First-principles data

* PtNbGe(001) slab (Pnma, no. 62), slab thickness = 11.2 Å: r2SCAN density of states within about 0.2 eV of the Fermi energy 0.587 states/eV per atom
* Ni₃Ti₇ (P6₃mc, no. 186): HSEsol calculated bandgap energy 0.00 eV
* MoHfN(101) slab (P4/nmm, no. 129), slab thickness = 8.8 Å: MS-B86bl work function 4.11 eV
* GaAg₂Ca (R3̄m, no. 166): PBEsol calculated bandgap energy 0.00 eV
* Cr₂CeCSi₂ (P4/mmm, no. 123), neutral interstitial carbon (Cᵢ), supercell of 24 atoms: PBEsol max. displacement of host atoms 0.153 Å
* Ti₅Te₄ (I4/m, no. 87): revTPSS density of states within about 0.4 eV of the Fermi energy 0.885 states/eV per atom
* CrCa₃N₃(001) slab (Cmcm, no. 63), slab thickness = 7.5 Å: r2SCAN+rVV10 maximum local spin moment 0.743 Bohr magnetons
* Ru₂MoNb₃ (P4/mmm, no. 123), neutral antisite ruthenium on the niobium sublattice (RuNb) (14-fold site), 24-atom supercell, referenced to the pure elements: r2SCAN E_form 1.11 eV